First-principles data

Compound, Space group, Case, Method, Result
BaTa2Se4, Pbcm, carriers: electrons, HSE06, "electron mass in HSE06, in the lightest direction 0.54 mₑ; electron mass in HSE06, in the heaviest direction 2.95 mₑ; assured density-of-states mass of the electrons in HSE06 1.75 mₑ; complexity factor of the electrons in HSE06 5.1; assured complexity factor of the electrons in HSE06 2.8; least vertical distance from the electrons' band to the next, near its edge, in HSE06 0.00 eV"
Ga4Al2O9, C2/m, carriers: electrons, HSE06, "electron mass in HSE06, in the lightest direction 0.31 mₑ; electron mass in HSE06, in the heaviest direction 0.34 mₑ; assured density-of-states mass of the electrons in HSE06 0.32 mₑ; least vertical distance from the electrons' band to the next, near its edge, in HSE06 2.69 eV; least vertical distance from the electrons' band to the next, near its edge, in HSE06, up to 5 eV 2.69 eV"